[r²SCAN] C1 Si1 (P6_3mc), tantalum on the silicon sublattice at the Si core of a vacancy-type Frank partial, 4H polytype, b = 1/4[0001], ξ along ⟨11-20⟩, faulted (0001) plane, lowest-energy core among those searched, 12.3 Å line length per defect (remark: not checked against measurements): Fermi level above the bulk VBM at which the defect at the core changes between charge states +1 and 0 = 1.48 eV, Fermi level above the bulk VBM at which the defect at the core changes between charge states 0 and -1 = 1.66 eV, bulk defect level (+1/0) above Ev = 2.18 eV
[r²SCAN] Ga1 N1 (P6_3mc), Co substituting for Ga at an a-type threading edge dislocation (TED), Burgers vector 1/3⟨11-20⟩, line along [0001], glide plane (1-100), core structure: 5/7 ring, one defect per 10.4 Å of line (remark: not checked against measurements; an electronic state is unsure): Fermi level above the bulk VBM at which the defect at the core changes between charge states +1 and 0 = 1.29 eV, bulk defect level (+1/0) above Ev = 0.14 eV, bulk defect level (0/-1) above Ev = 1.27 eV
[r²SCAN] GaSb (F-43m), O on Sb's site at the Sb core of the 90° Shockley partial, Burgers vector 1/6⟨112⟩, line along ⟨110⟩, glide plane (111), core structure: glide set, with the double-period reconstruction, one defect per 17.3 Å of line (remark: not checked against measurements; includes the potential of a charged line, which depends on the cell): Fermi level above the bulk VBM at which the defect at the core changes between charge states -1 and -2 = 0.31 eV
[r²SCAN] As1 Ga1 (F-43m), O_As at the perfect screw dislocation, Burgers vector 1/2⟨110⟩, line along ⟨110⟩, core structure: glide set, reconstructed with a double period, one defect per 16.0 Å of line (remark: not checked against measurements): Fermi level above the bulk VBM at which the defect at the core changes between charge states +1 and -1 = 0.25 eV, bulk defect level (+1/-1) above Ev = 0.72 eV